Within r²SCAN+rVV10, a shorted capacitor of wurtzite Al0.67Sc0.33N (0001) between Mo(110) electrodes (8 cation planes thick, ordered alloy with zigzag chains of the rarer cation, bcc Mo strained to fit the film, abrupt single-domain model, with Hf in place of all the outermost cations at its top interface, polarized toward the top interface, planes counted from the interface that the polarization points away from) (remark: not checked against measurements) is found to have an out-of-plane polar cation–anion displacement in cation layer 7 of 0.50 Å and an out-of-plane polar cation–anion displacement in cation layer 8 of 0.90 Å.
a RuO2(101)/PbZr0.5Ti0.5O3(001)/RuO2(101) capacitor (P4mm film, O-terminated electrodes) under short-circuit conditions (11 cation planes thick, ending in (Zr,Ti)O2, ordered alloy, rutile RuO2 strained to fit the film, abrupt single-domain model, planes counted from the interface that the polarization points away from) was studied in r²SCAN+rVV10 (remark: not checked against measurements; the electrode is strained by up to 5.5%; an electrode reconstructed), where its out-of-plane polar cation–anion displacement in cation layer 7 equals 0.27 Å, its out-of-plane polar cation–anion displacement in cation layer 8 equals 0.35 Å, its out-of-plane polar cation–anion displacement in cation layer 9 equals 0.29 Å, its out-of-plane polar cation–anion displacement in cation layer 10 equals 0.32 Å and its out-of-plane polar cation–anion displacement in cation layer 11 equals 0.18 Å.
Within r²SCAN+rVV10, a short-circuited CoSi2(111)/Al0.86B0.14N(0001)/CoSi2(111) capacitor with a wurtzite film and Si-terminated electrodes (8 cation planes thick, ordered alloy with zigzag chains of the rarer cation, fluorite-type CoSi2 strained to fit the film, abrupt single-domain model, planes counted from the interface that the polarization points away from) (remark: not checked against measurements; the electrode is strained by up to 7.1%; an electrode reconstructed) is found to have an out-of-plane polar cation–anion displacement in cation layer 7 of 0.57 Å and an out-of-plane polar cation–anion displacement in cation layer 8 of 0.58 Å.